- SiO2(101) (α-cristobalite, 4.9 single silanols/nm²), band of the bend of OH bonded to Si (the higher in wavenumber of 2 such; one mode per cell) at the reacting site after the step O-H* + HfCp2Cl2 → O-Hf(C5H5)2Cl* + HCl, in-plane cell area of 1.6 nm²: DFT-PBEsol (remark: not checked against measurements; the product may have lower forms; rough, from few k-points) in-plane infrared intensity Ix + Iy per cell 34 km/mol
- amorphous indium gallium zinc oxide with an atomic ratio of In:Ga:Zn = 10:1:1, In atom (bonded to 6 O; to 5 O without the defect; 3.83 Å from the defect) at an O vacancy (charge +2; the missing O was bonded to 2 In and 1 Ga; nearest metals Ga at 2.1 Å, In at 2.4 Å, In at 2.4 Å, Zn at 2.9 Å and In at 3.5 Å): DFT (r2SCAN) (remark: not checked against measurements; a learned potential made the glass; without the cell's charged background, about 0.2 eV higher per unit of positive charge; with the core hole its sign may differ) ΔEB(In 1s, initial state) with respect to the pristine-film In average -0.27 eV, ΔEB(In 1s, initial state) with respect to the same site in the defect-free cell -0.48 eV